Calculated properties

tetragonal zircon BiVO₄ (I4₁/amd, #141) ((001) in-plane biaxial strain of +1.5%) was studied in vdW-DF-cx, where its ΔE vs. the undeformed cell equals 3.576 meV/atom and its mean biaxial stress (tension positive) equals 2.521 GPa. Within GGA-PBEsol, MgSe (R3m, #160) is found to have a volume per atom of 26 Å³ per atom. WTiSi₂ (P2₁/m, #11) was studied in PBEsol+DMFT, where its largest local d moment surviving at long times in the paramagnet equals 0.097 Bohr magnetons, its maximum instantaneous local moment of a d shell equals 1.630 Bohr magnetons and its effective mass enhancement equals 1.073. Within DFT-LDA, VSn₃ (I4/mmm, #139) is found to have a density of states N(E) averaged over approximately E_F ± 0.2 eV of 0.966 states/eV per atom, an average v_F of 3.604 10⁵ m/s and a spin polarization around the Fermi energy of 41.11 %.